Mn3Pd in Pmmn | DFT-r2SCAN | atomic volume 15 Å³/atom
monoclinic In$_3$LuO$_6$ in P2$_1$/c, without spin polarization | DFT-r2SCAN | volumetric mass density 7.98 g cm⁻³ | energy of cohesion 5.14 eV per atom
tetragonal CrO$_6$Ti$_2$ in P$\bar{4}$2$_1$m | r²SCAN+U | B$_0$ 233 GPa
tetragonal GaGeMn$_2$Y in I4mm | DFT-r2SCAN | magnetic moment per atom 0.0 Bohr magnetons per atom
cubic AsB in F$\bar{4}$3m | DFT-r2SCAN | E$_f$ -0.1 eV per atom
orthorhombic CrMn$_2$S$_2$Te in Ibam | DFT-r2SCAN | magnetic moment per atom 0.0 Bohr magnetons per atom
triclinic CuHfNiO$_4$ in P$\bar{1}$ | r²SCAN+U | magnetic moment per atom 0.0 Bohr magnetons per atom
Sc2RhIr11Sn2B2 in P4/mmm | DFT-r2SCAN | volumetric mass density 16.41 g cm⁻³ | formation energy ΔE$_{cp}$ relative to the most competing phases 22 meV atom⁻¹ | energy of cohesion 6.67 eV per atom | density of states at the Fermi level 0.34 per eV per atom
tetragonal TeZn in P4$_2$/mnm | r²SCAN+rVV10 | computed band-gap energy 1.9 eV; vs experimental value: TeZn (F-43m): band gap 2.3 eV (300 K)
IrZn2Sb in Cmcm | r²SCAN+rVV10 | atomic volume 18 Å³/atom
orthorhombic B$_2$Cr$_5$ in Cmmm | DFT-r2SCAN | E$_f$ -0.2 eV per atom
Cd4BeO5 in P21 | DFT-r2SCAN | atomic volume 13 Å³/atom
PbS in P63/mmc | r²SCAN+rVV10 | B$_0$ 59 GPa; vs experimental value: PbS (rock salt, Fm-3m): bulk modulus 59.33 GPa (single crystal, from stiffness constants)
CuCdAlTe3 in Cm, (11-2) surface | r²SCAN+rVV10 | γ$_{surf}$ 0.5 J m⁻²
orthorhombic HfScSi in Ima2 | DFT-r2SCAN | atomic volume 19 Å³/atom
hexagonal AsHgNa in P6$_3$mc | r²SCAN+rVV10 | E$_f$ -0.3 eV per atom